{"formula": "PdPt4Zn2", "sg": "R-3m", "xc": "r²SCAN", "permittivity at 633 nm (ε1)": -11, "permittivity at 633 nm (ε2)": 19}